Computed values

PbAl2I2Br6 (space group C2/m) by r²SCAN+rVV10 → lowest optical phonon frequency 15 1/cm, highest zone-centre vibrational frequency including the LO shift 416 1/cm, total hyperbolic bandwidth 108 1/cm, lowest IR-active phonon frequency 15 1/cm
Ga2O3 (gallium sesquioxide) (space group Cmc21, no. 36) by r²SCAN+rVV10 → lowest optical phonon frequency 105 1/cm, highest zone-centre vibrational frequency including the LO shift 943 1/cm, total hyperbolic bandwidth 320 1/cm